First-principles data

LDA predicts that a neutral nickel-on-arsenic antisite (site 2 of 3) in Ca2Pd3NiAs4 in P-4m2 (30-atom cell, from the pure elements) (remark: doubtful: it includes the strain energy of another functional's geometry) has a defect formation energy of 1.15 eV.